Simulation summary

We ran DFT-r2SCAN on rhombohedral TiInCl6 (R-3) and found that its enthalpy of formation is -1.56 eV atom⁻¹.

We ran AM05 on monoclinic Mg2LuSbO6 (C2/m) (remark: doubtful: it includes the strain energy of another functional's geometry) and found that its enthalpy of formation is -2.41 eV atom⁻¹.

We ran DFT-PBEsol on CuYS2 (P-4m2) and found that its enthalpy of formation is -1.20 eV atom⁻¹.

When trigonal In4Al2P5As (P3m1) is calculated with DFT-PBEsol, the enthalpy of formation is -0.29 eV atom⁻¹.

When SrAuSn2 (Cmcm) is calculated with optB88-vdW (remark: doubtful: it includes the strain energy of another functional's geometry), the enthalpy of formation is -0.59 eV atom⁻¹.

We ran DFT-PBEsol on SrCa3Ir2Ag2N2 (Fmmm) and found that its enthalpy of formation is -0.57 eV atom⁻¹.

When orthorhombic Au6In2SnSb (Pmm2) is calculated with PET-OMat-S (machine-learned potential), the enthalpy of formation is -0.05 eV atom⁻¹.

When tetragonal MnCo2Ir2ZnGa2 (P4mm) is calculated with BEEF-vdW, the enthalpy of formation is -0.27 eV atom⁻¹.

When monoclinic Ge2SbTe2Se (Pm) is calculated with DFT (LDA) (remark: doubtful: it includes the strain energy of another functional's geometry), the enthalpy of formation is -0.02 eV atom⁻¹.

We ran DFT-PBEsol on triclinic In3TeSeS2 (P-1) (ordered P-1 structure with 80% unlike-atom pairs) and found that its enthalpy of formation is -0.45 eV atom⁻¹.

When tetragonal Y4TiSb5 (I4/m) is calculated with mBEEF (remark: doubtful: it includes the strain energy of another functional's geometry), the enthalpy of formation is -1.04 eV atom⁻¹.

When tetragonal Y4FeZn3 (P4/mmm) is calculated with DFT-PBEsol, the enthalpy of formation is -0.22 eV atom⁻¹.